Simulation summary

Compound  Space group  System  Functional  Work function Φ [eV]
NiCu5  C2/m, monoclinic  (100) surface, 6.1 Å thick film  GGA-PBEsol  4.99
Pd2Au3Ag  C2/m  (100) surface, 11.6 Å film  r2SCAN+rVV10  5.22
NiFe  R-3m, rhombohedral  (10-10) surface, 4.4 Å thick film  DFT-LDA  4.67
TiTa2Nb2N5  C2/m, monoclinic  (100) surface, 3.5 Å thick film  GGA-PBEsol  3.48